First-principles data

| formula | space group | method | formation energy [eV/atom] | experiment |
|---|---|---|---|---|
| Na4Fe3AlO8 | P1 | r2SCAN+U | -2.06 | - |
| CrNb15O13 | P4/nmm | r2SCAN | -1.98 | - |
| Mn4Ni3Ga | P4/mmm | r2SCAN | -0.26 | - |
| InAsSe3 | R-3 | r2SCAN+rVV10 | -0.31 | - |
| Ca3As2 | R-3c | r2SCAN | -1.33 | - |
| Ca2Y2MnFeZr2O12 | Cc | r2SCAN | -3.21 | - |
| Sr3VSb3 | C2/m | HSE06 | -0.93 | - |
| Ca3P2 | R-3c | r2SCAN | -1.30 | Ca3P2 (phase not stated): formation enthalpy -120.5 kcal/mol |
| Nb5CuB3 | Cmcm | r2SCAN | -0.56 | - |
| Be4NiO5 | Pmn21 | r2SCAN+U | -2.66 | - |
| In2NbO3 | Cmcm | r2SCAN | -1.77 | - |
| BiPtS3 | C2/m | r2SCAN+rVV10 | -0.34 | - |